{"compound": "monoclinic hafnium oxide", "system": "point defect S_O, charge +3, spin 1/2, on the O site with 3 Hf at a mean 2.08 Å, about C1 symmetry, nucleus: S with 2 O at 1.70 to 1.98 Å and 3 Hf at 2.49 to 2.84 Å, part of the defect and with the most spin", "method": "HSE06 hybrid DFT", "remark": "this charge is never the stable one; the isotropic part lacks core polarization", "³³S HFC tensor principal component (smallest in magnitude) [MHz]": 169, "intermediate-magnitude principal value of the ³³S hyperfine tensor [MHz]": 178, "largest-magnitude principal component of A(³³S) [MHz]": 329}